Q: What does RPBE on rescaled r²SCAN geometries give for the C-Cl pair (interstitial C and Cl on Mo's site) in cubic Mo (space group Im3̄m) (108-atom host supercell) (remark: not checked against measurements; the interaction reaches far, so further shells and periodic images may matter; only an order of magnitude, with no vibrational entropy)?
A: The log10 of the equilibrium association constant K = [XY]/([X][Y]) in dilute solution at 100 °C (pair and free-solute concentrations per host atom) is 9.1 and the log10 of the equilibrium association constant K = [XY]/([X][Y]) in dilute solution at 400 °C (pair and free-solute concentrations per host atom) is 4.8.